Calculated properties

## Cu(111) (clean surface), surface Cu atom (bonded to 9 Cu, and to F of the adsorbate; level with the adsorbate-free surface's top heavy atom; one of 6 alike) beside reacted SF6 (split into F3S (with no bond to the surface) and 3 × F (on Cu)), at a coverage of 1.14/nm²
r²SCAN ΔSCF on r²SCAN+rVV10 geometries results
remark: its lab check passed, but had no case like this; other products may be lower
binding energy of the Cu 2p3/2 photoemission line (zero at the Fermi level, calibrated using one measured line): 932.41 eV
XPS chemical shift of Cu 2p3/2 from the substrate component: -0.39 eV
Cu 2p3/2 initial-state shift vs. the substrate line: -0.47 eV
Cu 2p3/2 XPS shift due to final-state effects, measured from the substrate's own peak: 0.08 eV